DFT results

compound & symmetry & system & theory & result \\
\hline
chalcopyrite silver gallium diselenide & I$\bar{4}$2d & - & r2SCAN+rVV10 & κ$_{L}$ along the highest-κ direction at 300 K (r2SCAN, BTE) 0.71 W m-1 K-1 \\
Zn$_{2}$CdMg$_{2}$Se$_{5}$ & Imm2 & - & r²SCAN & κ$_{L}$ along the highest-κ direction at 300 K (r2SCAN, BTE) 8.20 W m-1 K-1 \\
InCaON & Pca2$_{1}$ & - & r²SCAN & κ$_{L}$ along the highest-κ direction at 300 K (r2SCAN, BTE) 21.11 W m-1 K-1 \\
InMg$_{2}$AgTe$_{4}$ & I$\bar{4}$2m & temperature: 300 & r²SCAN & κ$_{L}$ along the highest-κ direction at 300 K (r2SCAN, BTE) 2.84 W m-1 K-1; directionally averaged lattice thermal conductivity κ$_{l}$ at 300 K for a monoisotopic composition (Peierls–Boltzmann equation, r2SCAN) 2.82 W m-1 K-1; four-phonon contribution to the total scattering rate of heat-carrying phonons at 300 K (BTE, r2SCAN) 27.7 %; thermal-conductivity-weighted median phonon mean free path at 300 K from r2SCAN BTE calculations 98.5 nm; a-axis lattice thermal conductivity at 300 K (r2SCAN, phonon BTE) 2.84 W m-1 K-1; component of the lattice thermal conductivity tensor along b at 300 K (DFT-r2SCAN, BTE) 2.84 W m-1 K-1 \\